{"formula": "SrNi2As2O8", "sg": "R-3, No. 148", "case": "start: r²SCAN", "xc": "spin-polarised G₀W₀@r2SCAN", "margin from the conduction edge up to the lowest empty d level by G0W0 from r2SCAN [eV]": 0.56}
{"formula": "trirutile Cr2TeO6", "case": "start: r²SCAN", "xc": "spin-polarised G₀W₀@r2SCAN", "margin from the conduction edge up to the lowest empty d level by G0W0 from r2SCAN [eV]": 0.16}
{"formula": "CaLa2CoO6", "sg": "R-3", "case": "start: r²SCAN", "xc": "spin-polarised G₀W₀@r2SCAN", "margin from the conduction edge up to the lowest empty d level by G0W0 from r2SCAN [eV]": 0.00}
{"formula": "NbFeO4", "sg": "C2/m, No. 12", "case": "start: r²SCAN", "xc": "spin-polarised G₀W₀@r2SCAN", "margin from the conduction edge up to the lowest empty d level by G0W0 from r2SCAN [eV]": 0.00}